LiICl$_{2}$ (P6$_{3}$/mmc) (at 0.5 GPa) was studied in N12-SX, where its calculated smallest direct gap equals 2.057 eV, its hole mass (harmonic mean over directions) equals 0.904 m_e and its median energy of the optical transitions equals 9.174 eV.
Within GGA-PBEsol, ZrV2C2 (R-3m) is found to have a density of states within about 0.2 eV of the Fermi level of 0.435 states/eV per atom.
CrMn2Fe (Fm-3m) was studied in PET-OMat-S (machine-learned potential) (remark: doubtful: the cell is unstable against strain in DFT), where its bulk modulus equals 132 GPa.
TiMoInC (P6$_{3}$mc) was studied in SevenNet-0 (machine-learned potential) (remark: without LO-TO splitting), where its highest zone-center phonon equals 496 cm⁻¹.
Within PBEsol+DMFT, TiVGe (I4/mmm) is found to have a largest lasting moment of a d shell in the paramagnet of 0.183 μB, a largest instantaneous moment of a d shell of 1.853 μB and a mass enhancement of the quasiparticles of 1.245.
Within GGA-PBEsol, Ni4AgPdSn8 (C2/m) (-2% biaxial strain in the (001) plane) is found to have a density of states within about 0.4 eV of the Fermi level of 0.350 states/eV per atom, an energy relative to the unstrained cell of 8.623 meV/atom and a mean in-plane stress, positive in tension of -3.527 GPa.
Within r²SCAN, VRh7 (P-6m2) is found to have a formation energy of -0.19 eV per atom.
Within SevenNet-l3i5 (machine-learned potential), RbHgNO3Cl2 (P63/mmc) is found to have an elastic constant C44 of 3.40 GPa, a Poisson's ratio (Hill average) of 0.362, a longitudinal speed of sound in a polycrystal of 2.271 km/s, a transverse speed of sound in a polycrystal of 1.055 km/s and an elastic Debye temperature of 126.3 K.